Computed values

Calculations on the V_Si–N complex in hexagonal TaSi2 (P6_222) with RPBE on rescaled r2SCAN geometries (remark: not checked against measurements) yield a base-10 logarithm of the number of vacancies per host atom needed to bind half of the nitrogen atoms at 100 °C of -16.8, a base-10 logarithm of the number of vacancies per host atom needed to bind half of the nitrogen atoms at 400 °C of -9.6 and a base-10 logarithm of the number of vacancies per host atom needed to bind half of the nitrogen atoms at 800 °C of -6.3.
Calculations on N bound to a monovacancy in cubic Au (Fm-3m) with RPBE on rescaled r2SCAN geometries (remark: not checked against measurements) yield a base-10 logarithm of the number of vacancies per host atom needed to bind half of the nitrogen atoms at 100 °C of -2.1, a base-10 logarithm of the number of vacancies per host atom needed to bind half of the nitrogen atoms at 400 °C of -1.5 and a base-10 logarithm of the number of vacancies per host atom needed to bind half of the nitrogen atoms at 800 °C of -1.3.
Calculations on the V_Ti–N complex in hexagonal TiB2 (P6/mmm) with r2SCAN+rVV10 on rescaled r2SCAN geometries (remark: not checked against measurements) yield a base-10 logarithm of the number of vacancies per host atom needed to bind half of the nitrogen atoms at 100 °C of -27.0, a base-10 logarithm of the number of vacancies per host atom needed to bind half of the nitrogen atoms at 400 °C of -15.2 and a base-10 logarithm of the number of vacancies per host atom needed to bind half of the nitrogen atoms at 800 °C of -9.7.